Calculated properties

Q: What does r2SCAN give for Au4 Ba1 Na1 (P6/mmm)?
A: The crystallographic density D<sub>x</sub> is 10.72 g cm⁻³, the cohesive energy E<sub>c</sub> is 3.35 eV/atom and the electronic density of states at the Fermi level N(E<sub>F</sub>) is 0.24 per eV per atom.

Task: estimate the r²SCAN+rVV10 result for RbAl3Te5 (Cm).
Answer: crystallographic density D<sub>x</sub> 4.21 g cm⁻³ and cohesive energy E<sub>c</sub> 3.42 eV/atom

Q: What does HSE06 give for Ca1 Ge1 Li2 O4 (I-42m)?
A: The calculated direct band gap is 6.18 eV.

Task: estimate the r2SCAN result for Bi1 Cu1 Te2 (P3m1).
Answer: magnetization M 0.00 μB/atom

Task: estimate the r²SCAN+rVV10 result for B1 Be1 Ca1 (Pmma).
Answer: magnetization M 0.00 μB/atom

Task: estimate the r²SCAN+rVV10 result for Al2 Bi1 S4 (P4/nnc).
Answer: calculated VBM–CBM gap 2.94 eV

Task: estimate the r²SCAN+rVV10 result for Co1 Te6 Y2 (Amm2).
Answer: width of the spectral range with hyperbolic behavior 1.04 eV, C* value in CIELAB colour space 8, CIE 1976 lightness (L*) 68, CIELAB a* 7, CIELAB b* -3 and smallest principal value of ħω_p 0.29 eV

Q: What does r²SCAN+rVV10 with independent particles and HSE06's gap, at long wavelengths give for Cs4 Se1 Te3 Zr1 (P2<sub>1</sub>/m)?
A: The static birefringence Δn (IPA) is 0.062 and the zero-frequency IPA refractive index n(0) is 2.15.

Task: estimate the r²SCAN+rVV10 result for vacancy-ordered double perovskite PdCs2I6.
Answer: magnetization M 0.00 μB/atom

Q: What does r2SCAN give for Bi2 Ni1 (C2/m)?
A: The root-mean-square band velocity at E<sub>F</sub> is 5.78 10⁵ m/s and the ratio of the second-smallest to the smallest plasma frequency is 1.2.

Task: estimate the r²SCAN+rVV10 result for C2 O2 Tl1 (Fmm2).
Answer: ΔH<sub>f</sub> -0.62 eV/atom

Task: estimate the PBE0 result for CsBiAsF7 (P1).
Answer: magnetization M 0.00 μB/atom